Computed values

Formula  Symmetry  Case  Functional  Remark  Formation energy per atom [eV per atom]
LiFePb2O6  R3  -  MS-B86bl  doubtful: the cell isn't fully relaxed  -1.02
NiFeSn2Zr2  P42_12  -  DFT (PBEsol)  -  -0.45
Pt2Cd2SiGe  Pmc2_1  -  PET-OMAD-S (machine-learned potential)  doubtful: it relaxed to a cell whose proportions differ from the given one's by over 8%  -0.39
InAl4P2Sb3  Imm2  -  DFT (PBEsol)  -  -0.21
HfBi2Cu2O4SeS  Cmcm  -  MS1  doubtful: it includes the strain energy of another functional's geometry  -1.37
Ga6Pd2Ni2Ca  Amm2  -  hybrid DFT (HSE06)  -  -0.58
VTe2 (vanadium(IV) telluride)  R3m  -  DFT (LDA)  doubtful: it includes the strain energy of another functional's geometry  -0.28
Pb3CdSSe3  Imm2  sheet, 1 layer  r²SCAN+rVV10  -  -0.51
Ba6SnGeO2  Fm-3m  -  AM05  -  -1.49
PtNi2CuAl2  P4mm  -  DFT (r2SCAN)  -  -0.47
ScY4Se4  I4/m  -  vdW-DF-cx  doubtful: it includes the strain energy of another functional's geometry  -1.62
Ni4PtFeMn2  Cmmm  -  DFT (LDA)  doubtful: it includes the strain energy of another functional's geometry  0.09
InAgLaSr  F-43m  -  r²SCAN+SOC  doubtful: it includes the strain energy of another functional's geometry  -0.43
Fe3GaN4  P-43m  -  RPA@r²SCAN  doubtful: a missing or small moment may come from starting with too little spin, or none  0.11
Sn2Hg4SiGeAs8  Amm2  -  hybrid DFT (HSE06)  doubtful: it includes the strain energy of another functional's geometry  -0.02
Ta4Ir  I4/m  -  optB86b-vdW  doubtful: it includes the strain energy of another functional's geometry  -0.30
NiLaGe2  Pnma  -  DFT (LDA)  doubtful: it includes the strain energy of another functional's geometry  -0.70
Al4Cu2CoPt  I4/mmm  -  hybrid DFT (HSE06)  doubtful: it includes the strain energy of another functional's geometry  -0.47
Ra2CaSeO6  Fm-3m  -  hybrid DFT (HSE06)  doubtful: it includes the strain energy of another functional's geometry  -2.14
PdIr2Si2  P4/mbm  -  DFT (PBEsol)  -  -0.60
AgAuMn  I4mm  -  hybrid DFT (HSE06)  doubtful: it includes the strain energy of another functional's geometry  -0.18
BaSr3Ge2As4  P21  -  DFT (r2SCAN)  -  -1.05
Sn2Mn6CN  C2/m  -  BEEF-vdW  doubtful: it includes the strain energy of another functional's geometry  -0.01
Hf2WTiO8  Imm2  -  DFT (PBEsol)  -  -2.94